DFT results

r²SCAN gives Ca3Ta2N4 (P-3m1) a magnetization M of 0.0 μ_B/atom. r2SCAN+rVV10 gives CsAg3Hg2SnAs4Se12 (P-42c) a magnetization M of 0.0 μ_B/atom. r2SCAN+rVV10 predicts that Ba8Rh2Pt (C2/m) has a magnetization M of 0.0 μ_B/atom. GGA-PBEsol predicts that Mg3Al8Si3P14 (Pm) has a magnetization M of 0.0 μ_B/atom. HSE gives quartz (silicon dioxide) (P3_221) a magnetization M of 0.0 μ_B/atom. r2SCAN+U+rVV10 predicts that Cu(BF4)F (C2/c) has a magnetization M of 0.0 μ_B/atom. r2SCAN+rVV10 gives Cd2AsBr (I-42d) a magnetization M of 0.0 μ_B/atom. r2SCAN+U gives Cs4FeSbO6 (Amm2) a magnetization M of 0.0 μ_B/atom.